{"formula": "Br1 N1 Pb2", "case": "freestanding sheet", "xc": "DFT-PBEsol", "mean 2D Young's modulus [N/m]": 41.37}
{"formula": "GeSb2Se2Te2", "case": "sheet", "xc": "rVV10", "mean 2D Young's modulus [N/m]": 75.97}